DFT results

According to DFT-r2SCAN, MgPt3S6O24 in No. 146 (at 300 K) has a 4ph percentage of the scattering rate of heat-carrying modes of 11 and a tunnelling contribution as a percentage of thermal conductivity of 25.
According to DFT-r2SCAN, WZrMgO6 in No. 102 (at 300 K) has a 4ph percentage of the scattering rate of heat-carrying modes of 18 and a tunnelling contribution as a percentage of thermal conductivity of 23.
At the DFT-r2SCAN level, Na3YC3O9 in No. 40 (at 300 K) shows a 4ph percentage of the scattering rate of heat-carrying modes of 9 and a tunnelling contribution as a percentage of thermal conductivity of 36.
According to DFT-r2SCAN, SrTi4As6O24 in No. 148 (at 300 K) has a 4ph percentage of the scattering rate of heat-carrying modes of 14 and a tunnelling contribution as a percentage of thermal conductivity of 46.
According to DFT-r2SCAN, aragonite-type SrCO3 (at 300 K) has a 4ph percentage of the scattering rate of heat-carrying modes of 11 and a tunnelling contribution as a percentage of thermal conductivity of 7.
According to DFT-r2SCAN, zabuyelite (Li2CO3) in No. 15 (at 300 K) has a 4ph percentage of the scattering rate of heat-carrying modes of 15 and a tunnelling contribution as a percentage of thermal conductivity of 3.
According to DFT-r2SCAN, Cs2Al2O9As2 in No. 2 (at 300 K) has a 4ph percentage of the scattering rate of heat-carrying modes of 11 and a tunnelling contribution as a percentage of thermal conductivity of 17.
According to DFT-r2SCAN, PrSO5H in No. 14 (at 300 K) has a 4ph percentage of the scattering rate of heat-carrying modes of 9 and a tunnelling contribution as a percentage of thermal conductivity of 13.
According to DFT-r2SCAN, Cs2B12H12 in No. 202 (at 300 K) has a 4ph percentage of the scattering rate of heat-carrying modes of 19 and a tunnelling contribution as a percentage of thermal conductivity of 5.
According to DFT-r2SCAN, Cu2(PO4)F in C2/c (at 300 K) has a 4ph percentage of the scattering rate of heat-carrying modes of 22.
According to r2SCAN+U, Tb2CoS2O14Te2 in No. 2 (at 300 K) has a 4ph percentage of the scattering rate of heat-carrying modes of 7 and a tunnelling contribution as a percentage of thermal conductivity of 11.
At the DFT-r2SCAN level, Hf(CN2)2 in Pbcn (at 300 K) shows a 4ph percentage of the scattering rate of heat-carrying modes of 7 and a tunnelling contribution as a percentage of thermal conductivity of 13.
At the r2SCAN+U level, Fe2H3P3O9 in No. 176 (at 300 K) shows a 4ph percentage of the scattering rate of heat-carrying modes of 9 and a tunnelling contribution as a percentage of thermal conductivity of 7.
At the DFT-r2SCAN level, SrPO3F in No. 14 (at 600 K) shows a 4ph percentage of the scattering rate of heat-carrying modes of 16 and a tunnelling contribution as a percentage of thermal conductivity of 32.
At the DFT-r2SCAN level, TiBiSbO6 in No. 163 (at 300 K) shows a 4ph percentage of the scattering rate of heat-carrying modes of 16 and a tunnelling contribution as a percentage of thermal conductivity of 26.
According to DFT-r2SCAN, Zn2K2Si8O19 in No. 5 (at 300 K) has a 4ph percentage of the scattering rate of heat-carrying modes of 12 and a tunnelling contribution as a percentage of thermal conductivity of 44.